{"compound": "Nb3Au2", "space_group": "I4/mmm, #139", "system": "+1.5% uniaxial strain along [001]", "method": "r²SCAN", "density of electronic states g(E) within roughly 0.2 eV on either side of the Fermi level [states/eV per atom]": 0.668, "strain energy Es [meV per atom]": 2.194, "uniaxial stress σ (positive in tension) [GPa]": 2.700}
{"compound": "C6H18Cr2N12", "space_group": "R-3", "system": "at 1 GPa", "method": "r2SCAN+rVV10", "min. optical phonon freq. at Γ (imag. as negative) [1/cm]": 67.60}